DFT results

rev-vdW-DF2 predicts that the reaction Ru(acac)3* → Ru(acac)2* + acac* on Ru(0001) precovered with 1.3 acac per nm² (1.59 nm² cell, acac: acetylacetonate) (remark: this method missed its lab check on clean surfaces' barriers; the barrier may be too high, as the path starts above the reactants' lowest state; DFT didn't follow the whole path; the clean surface's value is doubtful) has a TS energy shift, covered minus clean surface, gas-referenced of 1.26 eV.
RPBE//rev-vdW-DF2 predicts that the reaction Mo(PhEt)2* → Mo(cyclo[C(CHCH3)CHCHCHCHCH])(PhEt)* + H* on Mo(110) precovered with 9.1 O per nm² (1.75 nm² cell, PhEt: ethylbenzene) (remark: it binds differently on the clean surface; the clean surface's cell may differ in width) has a TS energy shift, covered minus clean surface, gas-referenced of 1.16 eV.
r2SCAN+rVV10//rev-vdW-DF2 gives the formation of 2 O* from surface-bound O2 on the (111) facet of Rh with CH2CHCH2 already adsorbed at an areal density of 3.0 nm⁻² (supercell area of 1.01 nm²) (remark: the same calculation in rev-vdW-DF2 missed its lab check on clean surfaces' barriers; the slab's lower magnetic state isn't used; the clean surface's value is doubtful) a TS energy shift, covered minus clean surface, gas-referenced of -0.21 eV.